DFT results

According to HSE06 ΔSCF on r2SCAN+rVV10 geometries, a C atom (bonded to H, O and 2 C; one of 4 alike) of intact adsorbed Hf(OiPr)4 on hydroxylated (-111) face of monoclinic-phase HfO2 bearing 2.3 terminal and 2.3 bridging OH groups per square nanometer (surface coverage 0.57 nm⁻²) (remark: not checked against measurements) has a core-level C 1s binding-energy shift (relative to C bonded to H, O and 2 C in gaseous Hf(OiPr)4) of -0.37 eV.

At the PBEsol ΔSCF on r2SCAN+rVV10 geometries level, a C atom (in C5H4; bonded to H and 2 C, and to 2 W of the surface; one of 2 alike) of the adsorbed product of the step C5H5* → C5H4* + H* (earlier: Cp is adsorbed alone) on clean W(110) surface (surface coverage 0.88 nm⁻²) (remark: not checked against measurements; the product may have lower forms) shows a core-level C 1s binding-energy shift (relative to C bonded to H and 2 C in gaseous CpH, C-C 1.35 to 1.46 Å, after adding the adsorbate-free surface's work function) of -0.57 eV.

At the HSE06 ΔSCF on r2SCAN+rVV10 geometries level, a C atom (bonded to H, O and 2 C) of intact adsorbed AlMe2(OiPr) on bare Ge(100), with buckled dimers (p(2×2)) (coverage 0.78 per nm²) (remark: not checked against measurements) shows an EB(C 1s) − EB(C 1s of C bonded to H, O and 2 C in gaseous AlMe2(OiPr)) of -0.65 eV.

At the RPBE ΔSCF on r2SCAN+rVV10 geometries level, a C atom (in C5H7O; bonded to 3 H and C; one of 2 alike) of reacted acetylacetone (enol) (split into C5H7O (on Ti), O (on Ti) and H (on Ti)) on bare Ti(0001) (coverage 0.84 per nm²) (remark: not checked against measurements; other products may be lower) shows a core-level C 1s binding-energy shift (relative to C bonded to 3 H and C in gaseous Hacac, a mean over 2 such atoms, after adding the adsorbate-free surface's work function) of -1.83 eV.

At the r2SCAN ΔSCF on r2SCAN+rVV10 geometries level, a C atom (in C12H14Y; bonded to H, 2 C and Y; one of 8 alike) of the adsorbed product of the step O-H* + Y(MeCp)3 → O-Y(MeCp)2* + MeCpH on hydroxylated α-cristobalite SiO2(101) (single silanols, 4.9 OH/nm²) (surface coverage 0.61 nm⁻²) (remark: not checked against measurements; the product may have lower forms) shows a core-level C 1s binding-energy shift (relative to C bonded to H, 2 C and Y in gaseous Y(MeCp)3, C-C 1.41 Å, C-Y 2.72 Å) of -0.16 eV, an initial-state part of the C 1s shift (relative to C bonded to H, 2 C and Y in gaseous Y(MeCp)3, C-C 1.41 Å, C-Y 2.72 Å) of 0.27 eV and a final-state (screening) part of the C 1s shift (relative to C bonded to H, 2 C and Y in gaseous Y(MeCp)3, C-C 1.41 Å, C-Y 2.72 Å) of -0.43 eV.

According to PBEsol ΔSCF on r2SCAN+rVV10 geometries, a C atom (in a molecule with no bond to the surface; bonded to H, 2 C and Ru; C-C 1.41 to 1.42 Å, C-Ru 2.21 Å; one of 6 alike) of intact adsorbed (benzene)(1,3-cyclohexadiene)ruthenium on hydroxyl-terminated α-Al2O3(0001) at a bridging OH coverage of 15.3 nm⁻² (surface coverage 0.73 nm⁻²) (remark: not checked against measurements) has a core-level C 1s binding-energy shift (relative to C bonded to H, 2 C and Ru in gaseous Ru(C6H6)(chd), a mean over 6 such atoms) of -0.93 eV.

According to r2SCAN ΔSCF on r2SCAN+rVV10 geometries, a C atom (in C5H7CuO2; bonded to H and 2 C) of the adsorbed product of the step Cu(acac)2 → Cu(acac)* + acac* on clean Ir(111) surface (surface coverage 0.98 nm⁻²) (remark: not checked against measurements; the product may have lower forms; the hole is probably overscreened in this small cell; a charge-transfer final state, so the main line may lie higher) has a XPS chemical shift of C 1s vs. C bonded to 4 H in CH4(g) (adsorbate-free surface work function added) of -1.32 eV and a final-state (FS) term of the C 1s CLS (ref. C bound to 4 H in CH4 gas, adsorbate-free surface WF added) of -2.90 eV.

At the r2SCAN ΔSCF on r2SCAN+rVV10 geometries level, a C atom (in C5H5Mg; bonded to H and 2 C, and to Si of the surface; one of 2 alike) of reacted MgCp2 (split into C5H5Mg (on N and Si) and C5H5 (on Si)) on bare β-Si3N4(0001) (coverage 0.67 per nm²) (remark: not checked against measurements; the surface is metastable, as it has a lower form; other products may be lower) shows a ΔEB(C 1s) relative to C bound to H, 2 C and Mg in the free Mg(C5H5)2 molecule of 0.15 eV, an initial-state part of the C 1s binding-energy shift relative to C bonded to H, 2 C and Mg in gas-phase MgCp2 of 1.48 eV and a ΔEFS(C 1s) relative to C bonded to H, 2 C and Mg in gaseous Mg(C5H5)2 of -1.33 eV.